First-principles data

| crystal | symmetry | case | functional | remark | result |
|---|---|---|---|---|---|
| MgHg2CdTe4 | I-42m | (110) surface, ending in Hg2Te2 over MgCdTe2 and, on the other side, ending in MgCdTe2 over Hg2Te2 | r2SCAN+rVV10 | - | averaged surface energy E_surf 0.33 J/m²; mean direction-averaged surface stress (tensile positive) 0.3 N/m |
| Ba5CrN5 | C2/m, no. 12 | (001) slab, Ba-terminated, with N beneath, from the bulk band edges | HSE06 | - | electron affinity 2.20 eV |
| Sr2(CN2)Cl2 | C2/m | interstitial Sr, in the growth that favours it most | r2SCAN with HSE06 band edges | further charges may be stable | defect formation energy at the valence band maximum (q = +2) -4.93 eV; defect formation energy at the valence band maximum (q = +1) -0.88 eV; defect formation energy at the valence band maximum (q = 0) 2.92 eV |
| alpha-quartz SiO2 | P3221, no. 154 | C(O)–N(O) center | HSE06 | - | ε(+/0) − Ev 3.47 eV; Ec − ε(+/0) 4.31 eV |